First-principles data

Crystal, Space group, Functional, Mean atomic volume [Å3/atom]
RbScSe2, R-3m, SevenNet-l3i5 (machine-learned potential), 28
PbMg4SeTe4, I4/mmm, PET-MAD-S 1.6 (machine-learned potential), 27